Computed values

CBr₃F₃Ge [C2/m] (external pressure of 4 GPa) was studied in HSE06+BSE, where its binding energy of the first direct exciton equals 1.341 eV, its optical gap (lowest bright exciton) equals 3.596 eV and its real part of the complex refractive index at 589 nm with excitonic effects equals 1.932.
W₂AgTe₄ [P3m1] was studied in r2SCAN+rVV10, where its cell volume per atom equals 25 Å^3/atom.